Simulation summary

| crystal | method | minimum adsorbate–surface O–Pt distance [Å] | minimum adsorbate–surface C–Pt distance [Å] | intramolecular O–C bond length of the adsorbed species [Å] | r_max(C–C), adsorbate-internal bonds [Å] |
|---|---|---|---|---|---|
| Pt(111) with adsorbed cyclo-C(O)CCHCH2CHCCH2CH2 | rev-vdW-DF2 | 2.13 | 2.04 | 1.28 | 1.56 |